First-principles data

formula & system & method & remark & log10 of the gas-surface reaction rate per available site (s⁻¹) at a reactant partial pressure of 1 Torr and 200 °C & log10 of the gas-surface reaction rate per available site (s⁻¹) at a reactant partial pressure of 1 Torr and 300 °C & log10 of the gas-surface reaction rate per available site (s⁻¹) at a reactant partial pressure of 1 Torr and 400 °C & common logarithm of the rate coefficient in s⁻¹ for reaction from the adsorbed state at T = 100 °C & common logarithm of the rate coefficient in s⁻¹ for reaction from the adsorbed state at T = 200 °C & common logarithm of the rate coefficient in s⁻¹ for reaction from the adsorbed state at T = 300 °C \\
\hline
(101) surface of α-cristobalite SiO₂ with 4.9 Q³ silanols per nm² & reaction O-Al(iBu)2* + H2O → O-Al(iBu)(OH)* + isobutane (co-reactant's ligand exchange; following O-H* + Al(iBu)3 → O-Al(iBu)2* + isobutane; the grafted Al is bonded to one O and one OH of the surface), simulation box cross-sectional area: 1.63 nm2 & transition-state theory on HSE06-D3(BJ)//r²SCAN+rVV10 & r2SCAN+rVV10 missed its lab check on barriers & 4.3 & 3.8 & 3.5 & 4.3 & 5.9 & 7.0 \\